First-principles data

r2SCAN+rVV10 gives a (111) superlattice of perovskite BaTiO3 and BaSnO3 (2 and 2 cation planes in turn, stress-free, space group R-3m) (remark: not checked against measurements; its symmetry isn't settled) a relative contribution of O orbitals to the VB edge of 0.99, a fractional contribution of titanium to the conduction band edge of 0.86 and a fractional contribution of oxygen to the conduction band edge of 0.08.